DFT results

According to r2SCAN with spin-orbit coupling, by independent particles and with the shift to HSE06's gap, where absorption reaches 1 per μm, Li₅Pb₂Cl₁₃ in P1̄, #2 (gap: HSE06, wavelength: 589, thickness: 500) has a photon energy at which absorption reaches 1 per μm with spin-orbit coupling of 2.45 eV.